First-principles data

Task: estimate the transition-state theory on HSE06-D3(BJ)//r²SCAN+rVV10 result for bis(ethylcyclopentadienyl)ruthenium adsorbed on a full inhibitor layer of trimethoxy(propyl)silane (bound by Si(nPr)(OMe)3 + H* → SiC5H13O2* + CH4O; 2.8 per nm²) on a-SiO₂ (4.1 OH/nm²) (cell footprint 1.45 nm²) (remark: not checked against measurements; one patch of a glass that a learned potential made; the slab has a lower form; with estimated vibrations).
Answer: Arrhenius activation energy of molecular desorption (250 °C) 0.54 eV, log10 of the rate constant of molecular desorption in s⁻¹ (150 °C) 11.8 and log10 of the rate constant of molecular desorption in s⁻¹ (250 °C) 13.0